DFT results

| compound | system | functional | remark | Si-O bond length (min) [angstrom] | largest bond length d(Si–O) [angstrom] | silicon–sulfur bond distance to the adsorbate [angstrom] |
|---|---|---|---|---|---|---|
| dehydrated amorphous SiO2 surface exposing strained silicon atoms and bearing 1.4 free OH groups per square nanometer | surface Si atom (bonded to 4 O, and to S of the adsorbate; 1.5 Å below the adsorbate-free surface's top heavy atom) beside intact adsorbed H2S, adsorbed at an areal density of 0.69/nm² | r2SCAN+rVV10 | one small patch, and a learned potential made the glass; the surface is metastable, as it has a lower form | 1.68 | 1.73 | 2.41 |